- formation of RhH$_{2}$(PH$_{2}$)(CO)$_{3}$ from RhH(CO)$_{3}$ and PH$_{3}$ by gas-phase oxidative addition: ωB97X-D3(BJ) Hirshfeld charge at the Rh center of the product 0.20 e
- gas-phase oxidative addition Rh(EtCp) + CH3CH2I → Rh(C2H5)(EtCp)I: ωB97X-D3(BJ) Hirshfeld charge at the Rh center of the product 0.33 e